When Ti8Si (I4/mmm) is calculated with PET-OMat-S (machine-learned potential), the ΔEf is -0.2 eV/atom. When Al4ScY3 (P4/mmm) is calculated with r2SCAN+D3(BJ), the mean density of states in a window of roughly ±0.4 eV centred on EF is 0.440 states/eV per atom. We ran PBEsol on KSnF3 (R-3) and found that its second-order elastic constant C13 is 7.25 GPa, its second-order elastic constant C33 is 27.75 GPa, its second-order elastic constant C44 is 8.57 GPa, its Hill-averaged Poisson ratio is 0.309, its longitudinal wave speed cL in a polycrystal is 2.756 km s⁻¹ and its polycrystalline transverse sound velocity is 1.450 km s⁻¹. We ran mBEEF on FeZr2Hf4As2 (Amm2) and found that its V/N is 18 A^3/atom. We ran r2SCAN+SOC on Nb_Hf in TaTiHf2N (P4/mmm) (substituted fraction x = 1/12) (remark: doubtful: it includes the strain energy of another functional's geometry) and found that its energy of substitution is 0.3 eV. We ran r2SCAN+D3(BJ) on the (001) surface of RhCa2F8 (C2/m) (t_film = 12.7 Å) and found that its net magnetic moment μ is 0.1 μ_B/atom. We ran LDA on D022 TaAl3 (I4/mmm) and found that its mean density of states in a window of roughly ±0.4 eV centred on EF is 0.192 states/eV per atom. When V_Te⁰ (site 1 of 2) in InScTe2 (R3m) (28 atoms/cell) is calculated with HSE06 (remark: doubtful: the average over energy may be far from the value at the Fermi level itself, and can even change the other way), the mean density of states in a window of roughly ±0.4 eV centred on EF is 0.103 states/eV per atom. When Sb_W in calcium tungsten oxide (CaWO4) (C2/c) (substituted fraction x = 1/4) is calculated with r2SCAN, the calculated widest gap in the density of states around EF is 4.277 eV and the calculated energy of the lowest unoccupied state relative to the highest occupied state is 0.000 eV. When Sc2O (P-3m1) is calculated with HSE06, the mean density of states in a window of roughly ±0.2 eV centred on EF is 0.623 states/eV per atom and the average band velocity magnitude at EF is 3.955 10⁵ m/s. When Au2Sr3Ge2 (C2/m) is calculated with r2SCAN, the minimum distance between any two atoms is 2.554 Å. We ran vdW-DF-C09 on Cs2TaVCl12 (P2/m) (remark: doubtful: it relaxed to a cell whose proportions differ from the given one's by over 8%) and found that its ΔEf is -1.9 eV/atom.